DFT results

When Y$_3$ReB$_7$ [Cmcm, No. 63] is calculated with r2SCAN+rVV10, the density is 6.74 g/cm³, the energy above competing phases is -27 meV/atom, the cohesive energy is 6.61 eV/atom and the states at Fermi level is 0.30 per eV per atom. When KAgTe [P4/nmm, No. 129] is calculated with r2SCAN+rVV10, the net magnetic moment is 0.00 μB per atom. When BaAcAgO$_3$ [Imm2, No. 44] is calculated with DFT-r2SCAN, the volume is 18.1 Å³ per atom. We ran DFT-r2SCAN on YNi$_2$Zn [Fm-3m, No. 225] and found that its mean absorption of a small sphere in water from 700 to 1350 nm is 6.3 μm² per μm³ and its mean absorption of a small sphere in water from 400 to 700 nm is 24.2 μm² per μm³.